First-principles data

- lithium metaplumbate, (010) slab, ~14 Å thick, outermost Pb replaced by Zr: DFT-PBEsol EA 5.04 eV
- ordered PbSnSe0.5Te1.5(100) surface (C2/m, #12), slab thickness = 21.8 Å: DFT (r2SCAN) EA 4.27 eV
- ordered CdS0.4Se0.6(100) surface (I-4m2, #119), slab thickness = 4.2 Å: hybrid DFT (HSE06) EA 3.52 eV
- MgSn4ZnO6, neutral Mg-on-Sn antisite (site 3 of 4) in a sheet, 36-atom cell: DFT (LDA) (remark: doubtful) EA 2.50 eV
- PdRb2H4(100) surface (I4/mmm, #139), slab thickness = 6.0 Å: r2SCAN+rVV10 EA 1.32 eV
- silver indium sulfide(100) surface (Pmn2_1, #31), slab thickness = 8.2 Å: r2SCAN+D4 EA 4.49 eV
- Cs2MgBr4 (I4/mmm), (100) surface, 10.7 Å film: DFT (r2SCAN) EA 1.51 eV
- Sr2MnO3Cl (P4/nmm), (100) surface, 5.8 Å film: r2SCAN+rVV10 EA 3.25 eV
- barium nickelate(11-20) surface (P6_3mc, #186), slab thickness = 11.2 Å: hybrid DFT (HSE06) EA 3.73 eV
- SiSn (Fmmm), (001) surface, 5.5 Å film, hydrogen-capped: hybrid DFT (HSE06) EA 3.78 eV
- Ta2MnF12 (P-1, #2), free-standing 2D crystal, 2-layer: DFT (LDA) EA 4.61 eV
- NbNaK2Se4(001) surface (I-42m, #121), slab thickness = 10.9 Å: DFT-PBEsol EA 3.89 eV